Calculated properties

We ran DFT (PBEsol) on ScGaInAlO₆ (space group #8) (+1.6% [010] uniaxial strain, lateral dimensions fixed) and found that its theoretical minimum vertical band gap is 2.761 eV.
We ran DFT (PBE) on 1T-GeSe₂ (at the lattice parameters of SnSe₂) and found that its ⟨vF⟩ is 3.054 10⁵ m/s.
When Ge2V2Te5 (space group P-3m1) is calculated with DFT (LDA), the net spin moment is 0.46 μ_B/atom.
We ran DFT (PBEsol) on Au5Sn (space group R32) (on the lattice of Au5Ga) and found that its average distance from each atom to its closest neighbor is 2.850 Å and its average of the 12 shortest interatomic distances from the Sn site is 2.880 Å.
When Cu2SSe (space group P4mm) (on the lattice of Fe2SSe) is calculated with rev-vdW-DF2, the average distance from each atom to its closest neighbor is 2.332 Å and the average of the 8 shortest interatomic distances from the Cu site is 2.461 Å.
We ran DFT (PBEsol) on Pb4Cd2Se4TeS (space group Amm2) and found that its V/N is 27.1 Å^3/atom.
We ran PET-OMat-S (machine-learned potential) on Ta₂VC₃ (space group #139) and found that its V/N is 10.6 Å^3/atom.
When beta-LiAl is calculated with DFT (PBEsol), the E_form is -0.17 eV per atom. In experiments on it, the formation enthalpy is -0.249 eV/atom (298 K).